First-principles data

Within r2SCAN+rVV10, the etch step (*O)3SiH + HF(g) + H2O(g) → (*O)2SiHF + *OH + H2O(g) (HF breaking the Si-O back bond, with H2O as the proton's relay) on hydroxylated (101) face of α-cristobalite (SiO2) bearing 4.9 Q³ silanols per nm² (1.63 nm² supercell) (remark: this method missed its lab check on barriers) is found to have a ΔE‡ relative to the adsorbed reactants of 1.12 eV, a ΔETS vs. isolated reactants of -0.24 eV and a reverse barrier from the adsorbed products of 0.31 eV.